DFT results

At the B3LYP-D4/C-PCM with no outer waters level, the neutral complex [ReO3(C2H4NO2)(H2O)] in water (distorted octahedral, singlet, ligand bound by 1 amine N and 1 carboxyl O; ligand, in any protonation state: glycinate) shows a highest harmonic wavenumber of 3808 cm-1. At the B3LYP-D4/C-PCM with no outer waters level, [TaO(C6H5O7)(OH)2]2− in water (distorted octahedral, singlet, ligand bound by 1 alcohol O and 2 carboxyl O, protonated at carboxyl O; ligand, in any protonation state: citrate) shows a highest harmonic wavenumber of 3810 cm-1. According to B3LYP-D4/C-PCM with no outer waters, [WO3(C6H5O3)(OH)]2− in water (distorted octahedral, singlet, ligand bound by 1 carbonyl O and 1 phenolic O; ligand, in any protonation state: maltolate) has a highest harmonic wavenumber of 3821 cm-1. At the B3LYP-D4/C-PCM with no outer waters level, aqueous [As(H2PO4)2(OH)] (trigonal pyramidal, singlet, ligand bound by 2 phosphoryl O, protonated at phosphoryl O ×4; ligand, in any protonation state: phosphate) shows a highest harmonic wavenumber of 3725 cm-1. According to B3LYP-D4/C-PCM with no outer waters, [WOF(OH)3]⁻(aq) (distorted trigonal bipyramidal, doublet) has a highest harmonic wavenumber of 3768 cm-1. According to B3LYP-D4/C-PCM with no outer waters, the neutral complex [Cd(CH2N5)(OH)(H2O)4] in water (distorted octahedral, singlet, ligand bound by 1 ring N; ligand, in any protonation state: 5-aminotetrazolate) has a highest harmonic wavenumber of 3836 cm-1. At the B3LYP-D4/C-PCM with no outer waters level, aqueous [Sb(H3SiO4)(OH)2] (trigonal pyramidal, singlet, ligand bound by 1 O, protonated at O ×3; ligand, in any protonation state: silicate) shows a highest harmonic wavenumber of 3813 cm-1. According to B3LYP-D4/C-PCM with no outer waters, the neutral complex [Zr(C6H12NO3)(OH)(H2O)] in water (distorted octahedral, singlet, ligand bound by 3 alcohol O and 1 amine N; ligand, in any protonation state: triethanolamine) has a highest harmonic wavenumber of 3843 cm-1. At the B3LYP-D4/C-PCM with no outer waters level, [Au(CH3N5)2(OH)2]⁺ dissolved in water (square planar, singlet, ligand bound by 2 ring N, protonated at ring N ×2; ligand, in any protonation state: 5-aminotetrazolate) shows a highest harmonic wavenumber of 3756 cm-1. At the B3LYP-D4/C-PCM with no outer waters level, the neutral complex [Hf(C7H4O3)(OH)2(H2O)3] in water (distorted capped trigonal prismatic, singlet, ligand bound by 1 carboxyl O and 1 phenolic O; ligand, in any protonation state: salicylate) shows a highest harmonic wavenumber of 3833 cm-1. At the B3LYP-D4/C-PCM with no outer waters level, [Zn(C6H6NO6)(H2O)2]⁻(aq) (distorted octahedral, singlet, ligand bound by 1 amine N and 3 carboxyl O; ligand, in any protonation state: nitrilotriacetate) shows a highest harmonic wavenumber of 3836 cm-1. At the B3LYP-D4/C-PCM with no outer waters level, aqueous [Ag(C2H7NO)(OH)] (linear, singlet, ligand bound by 1 amine N, protonated at alcohol O; ligand, in any protonation state: ethanolamine) shows a highest harmonic wavenumber of 3800 cm-1. At the B3LYP-D4/C-PCM with no outer waters level, aqueous [Zr(C10H14N2O8)(H2O)2]²⁺ (dodecahedral, singlet, ligand bound by 2 amine N and 4 carboxyl O, protonated at carboxyl O ×2; ligand, in any protonation state: ethylenediaminetetraacetate) shows a highest harmonic wavenumber of 3814 cm-1. According to B3LYP-D4/C-PCM with no outer waters, aqueous [Co(C2H7O7P2)(H2O)4]²⁺ (octahedral, singlet, ligand bound by 2 phosphoryl O, protonated at alcohol O and phosphoryl O ×3; ligand, in any protonation state: 1-hydroxyethane-1,1-diphosphonate) has a highest harmonic wavenumber of 3769 cm-1. At the B3LYP-D4/C-PCM with no outer waters level, aqueous [Fe(H3SiO4)(OH)(H2O)4] (octahedral, quintet, ligand bound by 1 O, protonated at O ×3; ligand, in any protonation state: silicate) shows a highest harmonic wavenumber of 3835 cm-1.